DFT results

At the r²SCAN on HSE06 geometries level, a gallium-site vacancy complexed with boron incorporated on the gallium sublattice in GaAs (charge -2, spin 1/2, about Cs symmetry, nucleus: As with 3 Ga at 2.42 to 2.45 Å, 3.78 Å from the atom with the most spin, mean of 2 alike) (remark: the isotropic part lacks core polarization; in a test radical the isotropic part was over 25% off the all-electron value) shows an isotropic part of the ⁷⁵As hyperfine interaction of 131 MHz and an axial component T of the As-75 hyperfine tensor (A∥ = a_iso + 2T) of 13.5 MHz.